{"formula": "a 5-atom Al cluster on bare α-Al2O3(0001)", "case": "lowest heaped or upright form", "xc": "r2SCAN+rVV10", "shortest Al-Al distance within the cluster [Å]": 2.56, "shortest distance to a surface O atom [Å]": 1.87, "net Hirshfeld spin moment on the cluster [μB]": 0.3, "adhesion energy against the free cluster frozen in this shape (positive if bound) [eV]": 7.88}